Calculated properties

Pca21-phase ZrO2 with Mo on 6.25% and vacancies on 3.12% of the cation sites, the vacancies compensating the dopant charge, stress-free, one quasi-random Zr29Mo2O64 cell
functional: r2SCAN+rVV10
average Bader charge per Mo atom: 2.85 e
average Bader charge per Zr atom: 2.69 e
average Bader charge per O atom: -1.31 e